Computed values

1. Al-terminated θ-CuAl2(001) under a thin melt-quenched Al2O3 layer, layer of 49 atoms per nm², mean of 2 samples, 144 Å² surface cell: r²SCAN (remark: a learned potential made the layer) average bond distance from added aluminum atoms to neighbouring substrate aluminum atoms 2.73 Å, d_Al-O (mean, added atom–substrate bonds) 1.87 Å
2. Pmmn Cu3Al(100) under a thin melt-quenched Al2O3 layer, layer of 49 atoms per nm², mean of 2 samples, 92 Å² surface cell, with the a axis shorter than b: r²SCAN (remark: a learned potential made the layer) average bond distance from added aluminum atoms to neighbouring substrate aluminum atoms 2.75 Å, d_Al-O (mean, added atom–substrate bonds) 1.83 Å, d_Cu-Al (mean, added atom–substrate bonds) 2.66 Å
3. L12 Al3Zr(111) under a thin melt-quenched Al2O3 layer, layer of 52 atoms per nm², mean of 2 samples, 116 Å² surface cell: r²SCAN (remark: a learned potential made the layer) average bond distance from added aluminum atoms to neighbouring substrate aluminum atoms 2.82 Å, d_Al-O (mean, added atom–substrate bonds) 1.93 Å, d_Zr-Al (mean, added atom–substrate bonds) 2.95 Å, d_Zr-O (mean, added atom–substrate bonds) 2.35 Å
4. Al-terminated CsCl-type NiAl(111) under a thin melt-quenched Al2O3 layer, layer of 51 atoms per nm², mean of 2 samples, 128 Å² surface cell: r²SCAN (remark: a learned potential made the layer) average bond distance from added aluminum atoms to neighbouring substrate aluminum atoms 2.75 Å, d_Al-O (mean, added atom–substrate bonds) 1.84 Å, d_Ni-Al (mean, added atom–substrate bonds) 2.49 Å
5. thin melt-and-quench Al2O3 overlayer on the (110) surface of CsCl-type ScAl, overlayer of 51 atoms/nm², configurational average (n = 2), 128 Å² surface supercell: r²SCAN (remark: a learned potential made the layer; the bare face reconstructs in this cell) average bond distance from added aluminum atoms to neighbouring substrate aluminum atoms 2.75 Å, d_Al-O (mean, added atom–substrate bonds) 1.91 Å, d_Sc-Al (mean, added atom–substrate bonds) 2.99 Å, d_Sc-O (mean, added atom–substrate bonds) 2.18 Å
6. Al-terminated C2/m CuAl(001) under a thin melt-quenched Al2O3 layer, layer of 51 atoms per nm², mean of 2 samples, cut with its top layer 0.22 Å above the next (Al) layer, termination variant 1, 146 Å² surface cell, cell with β = 125°: r²SCAN (remark: a learned potential made the layer; the bare face reconstructs in this cell) average bond distance from added aluminum atoms to neighbouring substrate aluminum atoms 2.74 Å, d_Al-O (mean, added atom–substrate bonds) 1.84 Å